DFT results

Al3GaN4 in P3m1, uniaxially strained by -0.8% along [0001] by PET-OMAD-S+D3(BJ) (machine-learned potential) → atomic volume 10.5 Å^3/atom